- adsorbed AlCl on Al-terminated θ-CuAl₂(001): rev-vdW-DF2 (remark: this method missed its lab check) E_ads (negative if bound) -1.69 eV, energy of formation from Al(s), HCl(g) and H₂(g) -1.30 eV
- HF adsorbed on bare NiAl(110), coverage 1.08 per nm², intact: r2SCAN+rVV10 (remark: this method missed its lab check) adsorption energy E_ads (negative = exothermic) -0.27 eV
- SiH3F adsorbed on Ru/Si-terminated CsCl-type RuSi(110): rev-vdW-DF2 (remark: this method missed its lab check; some starts fell apart, so it may be short-lived) E_ads (negative if bound) -1.67 eV, formation energy relative to HF(g), SiH₄(g) and H₂(g) -2.77 eV
- HfI₄ adsorbed on the clean Cu(111) surface, coverage 1.14 per nm², intact: vdW-DF2 (remark: the same calculation in r2SCAN+rVV10 missed its lab check) adsorption energy E_ads (negative = exothermic) -0.68 eV
- CH₃F-adsorbed hydroxylated α-Al₂O₃ (0001) surface, 15.3 bridging OH groups/nm², coverage 0.73 per nm², intact: HSE06-D3//r2SCAN+rVV10 (remark: not checked against measurements) adsorption energy E_ads (negative = exothermic) -0.31 eV
- POF₃ adsorbed on Ir(111) already carrying 2.9 PF₃ adsorbates per square nanometre, 1.03 nm² cell: optB88-vdW//rev-vdW-DF2 (remark: the same calculation in rev-vdW-DF2 missed its lab check on clean surfaces) E_ads (negative if bound) -0.59 eV, coverage-induced change in adsorption energy from the clean surface (positive if weaker) -0.16 eV
- CH₄* on Si-terminated TiSi(210) (cell axes b < c < a): optB88-vdW//rev-vdW-DF2 (remark: the same calculation in rev-vdW-DF2 missed its lab check) E_ads (negative if bound) -0.27 eV
- SiMe3F adsorbed on bare NiSi(010), in the setting Pnma, whose b is the shortest axis, coverage 0.89 per nm², intact: vdW-DF2 (remark: not checked against measurements; the thin slab distorts; the surface is metastable, as it has a lower form; at best metastable, as a reacted form is lower in r2SCAN+rVV10) adsorption energy E_ads (negative = exothermic) -0.37 eV
- Zr(NEtMe)4 adsorbed on bare monoclinic ZrO2(-111), coverage 0.75 per nm², intact: RPBE-D3//r2SCAN+rVV10 (remark: not checked against measurements) adsorption energy E_ads (negative = exothermic) -2.94 eV
- SiH₄ on Si(111) terminated by one F atom per surface Si atom, coverage 0.87 per nm², intact: RPA+rSE@PBEsol//r2SCAN+rVV10 (remark: not checked against measurements; an idealized termination) adsorption energy E_ads (negative = exothermic) -0.14 eV
- thiophene adsorbed on W(110), with half a layer of O in threefold hollows (2×1), coverage 0.88 per nm², intact: rev-vdW-DF2 (remark: not checked against measurements) adsorption energy E_ads (negative = exothermic) -0.68 eV
- AlCl₃ adsorbate on a clean Cu₂O(111) substrate, coverage 0.81 per nm², intact: ωB97M-V//r2SCAN+rVV10 (remark: not checked against measurements; distant slab atoms move, so it may depend on the cell's size; counts from the monomer, though the vapour can be largely dimers; the surface is metastable, as it has a lower form) adsorption energy E_ads (negative = exothermic) -3.89 eV
- hexafluorobutadiene adsorbed on bare monoclinic HfO2(-111), coverage 0.76 per nm², intact: RPBE-D3//r2SCAN+rVV10 (remark: not checked against measurements; at best metastable, as a reacted form is lower in r2SCAN+rVV10) adsorption energy E_ads (negative = exothermic) -1.08 eV
- iPrOH adsorbed on TiN(111), with a full layer of O in the places of the next N, and H on one O in three, coverage 1.08 per nm², intact: r2SCAN+rVV10 (remark: not checked against measurements; an idealized termination) adsorption energy E_ads (negative = exothermic) -0.84 eV
- CF2 adsorbed on amorphous SiO2 with 2.1 OSiMe3 and 2.1 OH per nm², coverage 0.69 per nm², intact: rev-vdW-DF2//r2SCAN+rVV10 (remark: not checked against measurements; one small patch, and a learned potential made the glass; the surface is metastable, as it has a lower form; at best metastable, as a reacted form is lower in r2SCAN+rVV10) adsorption energy E_ads (negative = exothermic) -0.25 eV
- Ti(NMe2)4 adsorbed on 4H-SiC(0001), with one H on each top Si atom, coverage 1.02 per nm², intact: r2SCAN+rVV10 (remark: not checked against measurements) adsorption energy E_ads (negative = exothermic) -0.54 eV
- Mo(N(CH3)2)4 adsorbed on Mo(110) precovered with 11.4 H per nm², 1.75 nm² cell: optB88-vdW//rev-vdW-DF2 (remark: the same calculation in rev-vdW-DF2 missed its lab check on clean surfaces) E_ads (negative if bound) -2.95 eV
- CH2F2 adsorbed on bare RuAl(110), coverage 1.00 per nm², intact: rev-vdW-DF2 (remark: the same calculation in r2SCAN+rVV10 missed its lab check) adsorption energy E_ads (negative = exothermic) -0.21 eV
- SiH4 adsorbed on Si-terminated C54-TiSi2(111) precovered with 17.6 Ti per nm², 1.36 nm² cell: rev-vdW-DF2 (remark: this method missed its lab check on clean surfaces; an adsorbed state may be short-lived; it may split as it lands) E_ads (negative if bound) -0.47 eV
- SiMe2(NMe2)2 adsorbed on hydroxylated anatase TiO2(001), with 4.7 terminal OH per nm², coverage 0.78 per nm², intact: HSE06-D3//r2SCAN+rVV10 (remark: not checked against measurements; the real surface's reconstruction is left out; at best metastable, as a reacted form is lower in r2SCAN+rVV10) adsorption energy E_ads (negative = exothermic) -1.08 eV
- atomic F adsorbed on Si0.5Ge0.5(100), with OH on each dimer's Si and H on its Ge, on alternate sides of the row, coverage 0.82 per nm²: r2SCAN+rVV10 (remark: not checked against measurements; one random arrangement of the alloy; a bond of the surface opens) adsorption energy E_ads (negative = exothermic) -4.28 eV, binding energy relative to ½ F₂ (negative = more stable than ½ F₂) -3.42 eV
- H2 adsorbed on Ru(0001) precovered with 2.5 chd per nm², 1.59 nm² cell, chd: 1,3-cyclohexadiene: r2SCAN+rVV10//rev-vdW-DF2 (remark: the same calculation in rev-vdW-DF2 missed its lab check on clean surfaces; an adsorbed state may be short-lived) E_ads (negative if bound) -0.41 eV
- EtCOOH adsorbed on bare Rh(111), coverage 1.01 per nm², intact: vdW-DF2 (remark: the same calculation in r2SCAN+rVV10 missed its lab check) adsorption energy E_ads (negative = exothermic) -0.63 eV
- ZrCl₄ adsorption on hydroxylated hexagonal La₂O₃(0001), OH coverage 10.0 nm⁻², coverage 0.83 per nm², intact: ωB97M-V//r2SCAN+rVV10 (remark: not checked against measurements; one of several forms of this termination; the surface is metastable, as it has a lower form; a bond of the surface opens) adsorption energy E_ads (negative = exothermic) -4.01 eV